DFT results

non-crystalline In–Ga–Zn oxide with [In]:[Ga]:[Zn] = 1:3:6, Ga atom (bonded to 4 O; 3.30 Å from the defect) at interstitial H (charge -1; as a hydroxyl; nearest metals Ga at 2.5 Å, Zn at 2.7 Å, Ga at 2.8 Å, Zn at 2.9 Å and In at 2.9 Å) by r2SCAN meta-GGA (remark: not checked against measurements; a learned potential made the glass; metals trap two of the electrons, and in HSE06 such forms are almost never as stable as charge +1; includes a lasting rearrangement of the glass; without the cell's charged background, about 0.2 eV higher per unit of positive charge; with the core hole its sign may differ) → Ga 1s binding energy shift without final-state effects, relative to the Ga average in the defect-free film 0.01 eV, initial-state Ga 1s core-level binding energy shift relative to the same atom in the defect-free structure 0.23 eV
amorphous indium gallium oxide with an atomic In:Ga ratio of 1:5, Ga atom (bonded to 5 O; 2.48 Å from the defect) at an O vacancy (charge +2; the missing O was bonded to 3 Ga; nearest metals Ga at 1.8 Å, Ga at 2.0 Å, Ga at 2.3 Å, Ga at 2.5 Å and Ga at 3.2 Å) by r2SCAN meta-GGA (remark: not checked against measurements; a learned potential made the glass; includes a lasting rearrangement of the glass; without the cell's charged background, about 0.2 eV higher per unit of positive charge; with the core hole its sign may differ) → Ga 1s binding energy shift without final-state effects, relative to the Ga average in the defect-free film -0.32 eV, initial-state Ga 1s core-level binding energy shift relative to the same atom in the defect-free structure -0.30 eV
non-crystalline In–Ga–Zn oxide with [In]:[Ga]:[Zn] = 5:1:6, Ga atom (bonded to 4 O; 3.88 Å from the defect) at an O vacancy with one H 2.7 Å away (charge -1; as H on metal; the missing O was bonded to 2 In and 2 Zn; the metals nearest to the vacant site are In at 1.7 Å, Zn at 1.9 Å, In at 2.0 Å, Zn at 2.7 Å and Ga at 3.6 Å) by r2SCAN meta-GGA (remark: not checked against measurements; a learned potential made the glass; it may ionize in a larger cell; metals trap two of the electrons, and in HSE06 such forms are almost never as stable as charge +1; without the cell's charged background, about 0.2 eV higher per unit of positive charge; with the core hole its sign may differ) → Ga 1s binding energy shift without final-state effects, relative to the Ga average in the defect-free film 0.10 eV, initial-state Ga 1s core-level binding energy shift relative to the same atom in the defect-free structure 0.13 eV
amorphous gallium zinc oxide with an atomic Ga:Zn ratio of 2:1, Ga atom (bonded to 4 O; 2.93 Å from the defect) at interstitial H (charge +1; as a hydroxyl; nearest metals Ga at 2.5 Å, Ga at 2.6 Å, Ga at 2.7 Å, Zn at 2.9 Å and Ga at 2.9 Å) by r2SCAN meta-GGA (remark: not checked against measurements; a learned potential made the glass; includes a lasting rearrangement of the glass; without the cell's charged background, about 0.2 eV higher per unit of positive charge; with the core hole its sign may differ) → Ga 1s binding energy shift without final-state effects, relative to the Ga average in the defect-free film 0.29 eV, initial-state Ga 1s core-level binding energy shift relative to the same atom in the defect-free structure 0.07 eV
non-crystalline In–Ga–Zn oxide with [In]:[Ga]:[Zn] = 2:3:1, Ga atom (bonded to 4 O; to 5 O without the defect; 2.97 Å from the defect) at an O vacancy (charge 0; the missing O was bonded to 2 Ga and 1 Zn; nearest metals Ga at 1.5 Å, Zn at 1.8 Å, In at 2.5 Å, Ga at 3.0 Å and Zn at 3.2 Å) by r2SCAN meta-GGA (remark: not checked against measurements; a learned potential made the glass; with the core hole its sign may differ) → Ga 1s binding energy shift without final-state effects, relative to the Ga average in the defect-free film 0.34 eV, initial-state Ga 1s core-level binding energy shift relative to the same atom in the defect-free structure 0.13 eV
non-crystalline In–Ga–Zn oxide with [In]:[Ga]:[Zn] = 2:1:1, Ga atom (bonded to 5 O; 3.94 Å from the defect) at an O vacancy (charge 0; the missing O was bonded to 2 In, 1 Ga and 1 Zn; nearest metals Ga at 2.2 Å, Zn at 2.2 Å, In at 2.3 Å, In at 2.6 Å and In at 3.0 Å) by r2SCAN meta-GGA (remark: not checked against measurements; a learned potential made the glass; includes a lasting rearrangement of the glass; with the core hole its sign may differ) → Ga 1s binding energy shift without final-state effects, relative to the Ga average in the defect-free film 0.31 eV, initial-state Ga 1s core-level binding energy shift relative to the same atom in the defect-free structure 0.44 eV
amorphous In-Ga-Zn oxide (In:Ga:Zn = 4:1:1), Ga atom (bonded to 4 O; 3.92 Å from the defect) at an O vacancy holding one H (charge +1; as H on metal; the missing O was bonded to 3 In and 1 Zn; nearest metals In at 2.2 Å, In at 2.3 Å, Zn at 2.5 Å, In at 2.6 Å and Ga at 3.3 Å) by r2SCAN meta-GGA (remark: not checked against measurements; a learned potential made the glass; without the cell's charged background, about 0.2 eV higher per unit of positive charge; with the core hole its sign may differ) → Ga 1s binding energy shift without final-state effects, relative to the Ga average in the defect-free film -0.04 eV, initial-state Ga 1s core-level binding energy shift relative to the same atom in the defect-free structure 0.06 eV
amorphous gallium zinc oxide with an atomic Ga:Zn ratio of 1:1, Ga atom (neighbours O at 1.81, 1.83 and 1.94 Å; H at 1.61 Å; nearest metal Ga at 3.05 Å; 1.61 Å from the defect) at an O vacancy holding two H (charge 0; as two H on metals; the missing O was bonded to 1 Ga and 2 Zn; nearest metals Ga at 1.8 Å, Zn at 2.0 Å, Zn at 2.1 Å, Zn at 2.8 Å and Zn at 3.7 Å) by r2SCAN meta-GGA (remark: not checked against measurements; a learned potential made the glass; with the core hole its sign may differ) → Ga 1s binding energy shift without final-state effects, relative to the Ga average in the defect-free film 0.47 eV, initial-state Ga 1s core-level binding energy shift relative to the same atom in the defect-free structure 0.72 eV
non-crystalline In–Ga–Zn oxide with [In]:[Ga]:[Zn] = 1:4:1, Ga atom (bonded to 4 O; to 5 O without the defect; 2.32 Å from the defect) at an O vacancy (charge +2; the missing O was bonded to 2 Ga and 1 Zn; nearest metals Ga at 2.0 Å, Ga at 2.3 Å, Ga at 2.6 Å, Zn at 2.7 Å and In at 3.4 Å) by r2SCAN meta-GGA (remark: not checked against measurements; a learned potential made the glass; includes a lasting rearrangement of the glass; without the cell's charged background, about 0.2 eV higher per unit of positive charge; with the core hole its sign may differ) → Ga 1s binding energy shift without final-state effects, relative to the Ga average in the defect-free film 0.25 eV, initial-state Ga 1s core-level binding energy shift relative to the same atom in the defect-free structure 0.28 eV
amorphous In-Ga-Zn oxide (In:Ga:Zn = 4:2:3), Ga atom (bonded to 4 O; 3.05 Å from the defect) at interstitial H (charge +1; as a hydroxyl; nearest metals In at 2.6 Å, In at 2.7 Å, In at 2.8 Å, In at 2.9 Å and Ga at 3.1 Å) by r2SCAN meta-GGA (remark: not checked against measurements; a learned potential made the glass; without the cell's charged background, about 0.2 eV higher per unit of positive charge; with the core hole its sign may differ) → Ga 1s binding energy shift without final-state effects, relative to the Ga average in the defect-free film 0.09 eV, initial-state Ga 1s core-level binding energy shift relative to the same atom in the defect-free structure 0.13 eV
non-crystalline InGaZnO₄, Ga atom (bonded to 4 O; 3.63 Å from the defect) at an O vacancy with one H 2.3 Å away (charge -1; as H on metal; the missing O was bonded to 1 In and 2 Ga; the metals nearest to the vacant site are Ga at 1.5 Å, Zn at 1.6 Å, Zn at 2.3 Å, Ga at 2.5 Å and Ga at 3.0 Å) by r2SCAN meta-GGA (remark: not checked against measurements; a learned potential made the glass; metals trap two of the electrons, and in HSE06 such forms are almost never as stable as charge +1; without the cell's charged background, about 0.2 eV higher per unit of positive charge; with the core hole its sign may differ) → Ga 1s binding energy shift without final-state effects, relative to the Ga average in the defect-free film 0.42 eV, initial-state Ga 1s core-level binding energy shift relative to the same atom in the defect-free structure 0.27 eV
non-crystalline In–Ga–Zn oxide with [In]:[Ga]:[Zn] = 1:1:2, Ga atom (neighbours O at 1.82, 1.82, 1.86 and 1.88 Å; nearest metal In at 2.95 Å), quenched structure 7, no defects by r2SCAN meta-GGA (remark: not checked against measurements; a learned potential made the glass) → Ga 1s binding energy shift without final-state effects, relative to the Ga average in the defect-free film -0.14 eV
amorphous Ga2O3, Ga atom (bonded to 4 O; 2.79 Å from the defect) at interstitial H (charge +1; as a hydroxyl; nearest metals Ga at 2.5 Å, Ga at 2.5 Å, Ga at 2.8 Å, Ga at 2.9 Å and Ga at 3.2 Å) by r2SCAN meta-GGA (remark: not checked against measurements; a learned potential made the glass; includes a lasting rearrangement of the glass; without the cell's charged background, about 0.2 eV higher per unit of positive charge; with the core hole its sign may differ) → Ga 1s binding energy shift without final-state effects, relative to the Ga average in the defect-free film 0.47 eV, initial-state Ga 1s core-level binding energy shift relative to the same atom in the defect-free structure 0.11 eV
non-crystalline In–Ga–Zn oxide with [In]:[Ga]:[Zn] = 3:2:1, Ga atom (neighbours O at 1.82, 1.82 and 1.86 Å; H at 1.58 Å; nearest metal In at 2.90 Å; 1.58 Å from the defect) at an O vacancy holding two H (charge 0; as two H on metals; the missing O was bonded to 2 In and 1 Ga; nearest metals Ga at 2.0 Å, In at 2.0 Å, In at 2.2 Å, Ga at 3.2 Å and Ga at 3.4 Å) by r2SCAN meta-GGA (remark: not checked against measurements; a learned potential made the glass; with the core hole its sign may differ) → Ga 1s binding energy shift without final-state effects, relative to the Ga average in the defect-free film 0.07 eV, initial-state Ga 1s core-level binding energy shift relative to the same atom in the defect-free structure 0.11 eV
amorphous indium gallium oxide with an atomic In:Ga ratio of 1:2, Ga atom (bonded to 6 O; 3.73 Å from the defect) at an O vacancy (charge 0; the missing O was bonded to 1 In and 2 Ga; nearest metals Ga at 1.6 Å, In at 1.7 Å, Ga at 1.9 Å, Ga at 3.0 Å and Ga at 3.4 Å) by r2SCAN meta-GGA (remark: not checked against measurements; a learned potential made the glass; with the core hole its sign may differ) → Ga 1s binding energy shift without final-state effects, relative to the Ga average in the defect-free film -0.04 eV, initial-state Ga 1s core-level binding energy shift relative to the same atom in the defect-free structure 0.13 eV
non-crystalline In–Ga–Zn oxide with [In]:[Ga]:[Zn] = 1:2:1, Ga atom (neighbours O at 1.79, 1.84 and 1.91 Å; H at 1.61 Å; nearest metal Ga at 2.82 Å; 1.61 Å from the defect) at an O vacancy holding one H (charge +1; as H on metal; the missing O was bonded to 1 In and 2 Ga; nearest metals Ga at 1.9 Å, In at 2.1 Å, Ga at 2.4 Å, Zn at 2.8 Å and In at 3.6 Å) by r2SCAN meta-GGA (remark: not checked against measurements; a learned potential made the glass; without the cell's charged background, about 0.2 eV higher per unit of positive charge; with the core hole its sign may differ) → Ga 1s binding energy shift without final-state effects, relative to the Ga average in the defect-free film 0.62 eV, initial-state Ga 1s core-level binding energy shift relative to the same atom in the defect-free structure 0.40 eV
non-crystalline In–Ga–Zn oxide with [In]:[Ga]:[Zn] = 1:3:2, Ga atom (bonded to 4 O; 3.46 Å from the defect) at an O vacancy holding two H (charge +2; as one H on metal and a hydroxyl; the missing O was bonded to 2 Ga and 2 Zn; nearest metals Zn at 1.5 Å, Ga at 1.9 Å, Zn at 2.2 Å, Ga at 2.3 Å and Ga at 3.3 Å) by r2SCAN meta-GGA (remark: not checked against measurements; a learned potential made the glass; without the cell's charged background, about 0.2 eV higher per unit of positive charge; with the core hole its sign may differ) → Ga 1s binding energy shift without final-state effects, relative to the Ga average in the defect-free film 0.38 eV, initial-state Ga 1s core-level binding energy shift relative to the same atom in the defect-free structure -0.03 eV
amorphous Ga-Zn oxide (Ga:Zn = 5:1), Ga atom (bonded to 4 O; 3.95 Å from the defect) at an O vacancy (charge 0; the missing O was bonded to 1 Ga and 2 Zn; nearest metals Ga at 1.5 Å, Zn at 1.6 Å, Zn at 2.5 Å, Ga at 3.2 Å and Ga at 3.5 Å) by r2SCAN meta-GGA (remark: not checked against measurements; a learned potential made the glass; with the core hole its sign may differ) → Ga 1s binding energy shift without final-state effects, relative to the Ga average in the defect-free film 0.32 eV, initial-state Ga 1s core-level binding energy shift relative to the same atom in the defect-free structure -0.06 eV
amorphous gallium zinc oxide with an atomic Ga:Zn ratio of 1:2, Ga atom (bonded to 4 O; 3.05 Å from the defect) at interstitial H (charge -1; as H on metal; nearest metals Zn at 1.6 Å, Zn at 1.6 Å, Ga at 3.0 Å, Zn at 3.5 Å and Zn at 3.6 Å) by r2SCAN meta-GGA (remark: not checked against measurements; a learned potential made the glass; usually not the lowest form at this charge; includes a lasting rearrangement of the glass; without the cell's charged background, about 0.2 eV higher per unit of positive charge; with the core hole its sign may differ) → Ga 1s binding energy shift without final-state effects, relative to the Ga average in the defect-free film -0.40 eV, initial-state Ga 1s core-level binding energy shift relative to the same atom in the defect-free structure 0.15 eV
amorphous indium gallium oxide with an atomic In:Ga ratio of 2:1, Ga atom (bonded to 5 O; 3.49 Å from the defect) at interstitial H (charge -1; as a hydroxyl; nearest metals In at 2.6 Å, In at 2.8 Å, In at 2.8 Å, In at 2.8 Å and Ga at 2.8 Å) by r2SCAN meta-GGA (remark: not checked against measurements; a learned potential made the glass; metals trap two of the electrons, and in HSE06 such forms are almost never as stable as charge +1; includes a lasting rearrangement of the glass; without the cell's charged background, about 0.2 eV higher per unit of positive charge; with the core hole its sign may differ) → Ga 1s binding energy shift without final-state effects, relative to the Ga average in the defect-free film -0.18 eV, initial-state Ga 1s core-level binding energy shift relative to the same atom in the defect-free structure -0.08 eV
non-crystalline In–Ga–Zn oxide with [In]:[Ga]:[Zn] = 2:1:3, Ga atom (bonded to 5 O; to 4 O without the defect; 3.79 Å from the defect) at interstitial H (charge +1; as a hydroxyl; nearest metals Zn at 2.4 Å, Zn at 2.5 Å, In at 2.5 Å, Ga at 2.7 Å and In at 2.7 Å) by r2SCAN meta-GGA (remark: not checked against measurements; a learned potential made the glass; includes a lasting rearrangement of the glass; without the cell's charged background, about 0.2 eV higher per unit of positive charge; with the core hole its sign may differ) → Ga 1s binding energy shift without final-state effects, relative to the Ga average in the defect-free film 0.10 eV, initial-state Ga 1s core-level binding energy shift relative to the same atom in the defect-free structure 0.07 eV